DFT results

We ran r2SCAN on an Al3BS6(110) slab (P21/c, #14) (remark: perhaps lowered by a distortion) and found that its specific surface energy is 0.4 J/m².

We ran r2SCAN on a Sc3CN(01-12) slab (P3m1, #156) and found that its specific surface energy is 1.2 J/m².

We ran r2SCAN on SrAlSi (strontium aluminum silicide) (P-6m2, #187) and found that its magnetic moment per atom is 0.0 μB/atom.

When ordered Sr0.25Ca0.75Te (Pm-3m, #221) is calculated with r2SCAN with the gap of HSE06, with independent particles, the film k at 248 nm is 1.45 and the film refractive index at 248 nm is 2.82.

When Ti6C2N (P42/mnm, #136) is calculated with r2SCAN, from the Fermi surface, the average unscreened plasma frequency is 3.55 eV.

When YZr2N3 (yttrium zirconium nitride) (P4/nmm, #129) (spin-orbit: if heavy) is calculated with r2SCAN, the r2SCAN logarithmically averaged phonon energy ħω_log, with the spin-orbit coupling correction if any is 26.4 meV, the London penetration depth λL in the clean limit is 44 nm, the intrinsic coherence length ξ0 (r²SCAN, SOC-corrected where applicable) is 51 nm, the relative spread of the superconducting gap over the Fermi surface (r2SCAN, with any SOC correction) is 74 % and the λep⟨(ħω)²⟩ in r²SCAN, including any correction for spin–orbit coupling is 1023 meV².

We ran PBEsol, from the optical spectrum on CuZnSe2 (R3m) (wavelength: 633, thickness: 10) and found that its free-carrier plasma frequency ωp is 3.15 eV.

We ran HSE06+D3 on HgBeTe2 (I-42d) and found that its theoretical VBM–CBM gap is 1.9 eV.

We ran r2SCAN, for one domain at 0 K on Ca2GaAlO5 (Ima2) and found that its absolute c-axis piezoelectric strain coefficient d33 is 2.9 pC/N.

When CuRhO2 (copper rhodium oxide) (P63/mmc, #194) is calculated with r2SCAN, the ΔHf is -0.8 eV per atom.

We ran r2SCAN on the (001) surface of TiAl5 (P2/m) and found that its specific surface energy is 1.1 J/m².

We ran r2SCAN+rVV10 on BeAl5C2N3 (R3m, #160) and found that its ΔHf is -1.0 eV per atom.

When GdAlNb2O6 (Ima2) is calculated with r2SCAN, the theoretical VBM–CBM gap is 1.6 eV.

We ran PBEsol, for the best-conducting or the mean polarisation on Li19Cu2Zn3Si8 (lithium copper zinc silicide) (P-4, #81) (wavelength: 633, thickness: 10) and found that its lowest plasmon energy for the most conductive or the average polarisation is 1.72 eV.

When Cs5SnBiP2 (cesium tin bismuth phosphide) (P21/c, #14) is calculated with r2SCAN+rVV10, the cell volume per atom is 41 Å³ per atom.

We ran r2SCAN+rVV10 on Bi2Po3 (R-3m, #166) and found that its ΔHf is -0.2 eV per atom.

Measurements on Ge3N4 (γ, spinel, Fd-3m) find a shear modulus of 141 GPa (nanoindentation). When Ge3N4 (P-43m, #215) is calculated with r2SCAN, the elastic shear modulus is 110 GPa and the E is 273 GPa.

We ran rev-vdW-DF2 on PtSi2 (platinum silicide) (Cmce, #64) and found that its cell volume per atom is 16 Å³ per atom.

We ran Boltzmann equation in r2SCAN+U on Dy2MoO6 (dysprosium molybdenum oxide) (C2/c, #15) (temperature: 300) and found that its r2SCAN+U direction-averaged lattice thermal conductivity κL at 300 K is 2.87 W/m·K, its minimum over directions of the lattice thermal conductivity κl at 300 K from Boltzmann transport using r2SCAN with a Hubbard U correction is 2.44 W/m·K, its lattice thermal conductivity anisotropy κ_max/κ_min at 300 K (r2SCAN+U, BTE) is 1.43, its average frequency-normalised phonon broadening at 300 K at the r2SCAN+U level is 2.3 % and its relative contribution of phonon coherences to the lattice thermal conductivity at 300 K (BTE, r2SCAN+U) is 19.04 %.

We ran r2SCAN on Li5Si2B12 (Amm2, #38) and found that its magnetic moment per atom is 0.0 μB/atom.

We ran r2SCAN on SrPt2B2C (I4/mmm) and found that its elastic shear modulus is 77 GPa and its E is 202 GPa.

When BaZn3S4 (barium zinc sulfide) (I-42m, #121) is calculated with r2SCAN, the static εr is 12.

When NaBaAsTe3 (P-3, #147) is calculated with r2SCAN+D3, the K0 is 23 GPa.

We ran G0W0 from r2SCAN on AlP (aluminum phosphide) (P42/mnm, #136) and found that its theoretical spin-orbit-corrected G0W0 minimum direct gap is 2.96 eV and its theoretical G₀W₀+SOC gap difference Eg(direct) − Eg(fundamental) is 0.07 eV.

When a ZnAl2SiN4(101) slab (P-42m, #111) is calculated with r2SCAN (remark: may be polar), the specific surface energy is 2.6 J/m².

When Mg2VSbO6 (R3, #146) (temperature: 300, grain: 50) is calculated with Boltzmann equation in PET-OMat, on a structure that the potential relaxed and DFT didn't, the isotropic average of the lattice thermal conductivity κl at 300 K from MLP-based BTE calculations is 6.66 W/m·K, the κL along the highest-κL direction (BTE, MLIP, 300 K) is 6.82 W/m·K, the lowest directional lattice thermal conductivity at 300 K from the Boltzmann transport equation with a machine-learning interatomic potential is 6.58 W/m·K, the max-to-min anisotropy ratio of the phonon thermal conductivity at 300 K from BTE calculations with a machine-learned force field is 1.04, the isotopically pure mean κL at 300 K (MLIP, BTE) is 6.70 W/m·K and the average phonon linewidth-to-frequency ratio at 300 K from the Boltzmann transport equation with a machine-learned interatomic potential is 1.76 %.

We ran r2SCAN on a (102)-oriented surface of Rh3ZnGa2 intermetallic (P4/mmm, #123) and found that its workfunction is 4.5 eV.

We ran Boltzmann equation in r2SCAN+rVV10 on ordered Mg0.75Cd0.25Sb2 (C222, #21) and found that its proportion of κL due to wave-like phonon tunnelling at 300 K (Boltzmann equation, r2SCAN) is 3.29 %, its max-to-min anisotropy ratio of the phonon thermal conductivity at 300 K from r²SCAN BTE calculations is 1.86, its κ_lat along the lowest-conductivity axis (T = 300 K, BTE, r²SCAN) is 1.56 W/m·K, its average phonon broadening relative to mode frequency at 300 K from the BTE with the r2SCAN functional is 1.37 % and its direction-averaged lattice contribution to the thermal conductivity at 300 K from Boltzmann transport theory at the r2SCAN level is 2.31 W/m·K.

When a LiCdBSe3(11-2) slab (Cc, #9) is calculated with r2SCAN+rVV10, the specific surface energy is 0.4 J/m².

When BaReOs3Si4 (barium rhenium osmium silicide) (P1, #1) is calculated with r2SCAN, the K0 is 140 GPa.

We ran HSE06 on CuTaO3 (C2/m) (temperature: 300) and found that its highest principal lattice thermal conductivity at 300 K from the Peierls–Boltzmann equation with the HSE06 hybrid functional is 6.97 W/m·K, its mean lattice contribution to the thermal conductivity at 300 K with all elements monoisotopic (Boltzmann equation, HSE06) is 4.36 W/m·K, its relative contribution of four-phonon processes to the scattering of heat-carrying modes at 300 K, from the Boltzmann transport equation with HSE06 is 10.0 % and its phonon mean-free-path at a normalised accumulated thermal conductivity of 0.5 at 300 K (Peierls–Boltzmann equation, HSE06) is 63.2 nm.

When Ca3Sc4O8 (R-3m) is calculated with r2SCAN, the cell volume per atom is 13 Å³ per atom.